DFT results

[r2SCAN with semicore states] a-InGaZnO4 (low density, 4.75 g/cc), O atom (bonded to 1 In, 1 Ga and 1 Zn at 1.86 to 2.21 Å), non-defective cell, melt-quench realization 6 (remark: such values missed their lab check; a learned potential made the glass): quadrupole coupling C_Q of ¹⁷O = 3.83 MHz